DFT results

We ran r²SCAN+rVV10 on Fm-3m Ag(111) on C2/c CaGa4O7(110) (remark: this method failed a lab check: work of separation) and found that its work of separation (WoS) is 1.14 J/m2. When a hexagonal Hf(10-11) contact to orthorhombic SrHfO3(001) is calculated with r²SCAN+rVV10 with HSE06 band edges (remark: this method failed a lab check: a barrier's change between two metals on one substrate), the n-type SBH is 0.834 eV and the p-type SBH is 4.91 eV.